Calculated properties

Compound & System & Method & Remark & Result \\
\hline
bare rutile TiO2(110) & Cl atom (bonded to Ti of the surface) of the adsorbed product of the step MoO2Cl2 → MoO2Cl* + Cl*, coverage 0.87 per nm² & r2SCAN+rVV10 & the product may have lower forms & distance from adsorbate Cl to the bonded surface Ti atom 2.21 Å; height h above the top non-H atom of the adsorbate-free slab 1.3 Å \\
bare Ir(111) & Cl atom (in Cl2Ti; bonded to Ti) of the adsorbed product of the step TiCl3* → TiCl2* + Cl* (earlier: TiCl4 dissociates at its bond to Cl), coverage 0.98 per nm² & r2SCAN+rVV10 & the product may have lower forms & internuclear distance of the chlorine-titanium bond 2.22 Å; height h above the top non-H atom of the adsorbate-free slab 3.5 Å \\
hydroxylated monoclinic HfO2(-111), with 2.3 terminal OH and 2.3 bridging OH per nm² & Cl atom (bonded to Ti, and to Hf of the surface; one of 2 alike) of intact adsorbed TiCl4, coverage 0.76 per nm² & r2SCAN+rVV10 & a bond of the surface opens & internuclear distance of the chlorine-titanium bond 2.51 Å; distance from adsorbate Cl to the bonded surface Hf atom 2.60 Å; height h above the top non-H atom of the adsorbate-free slab 0.9 Å \\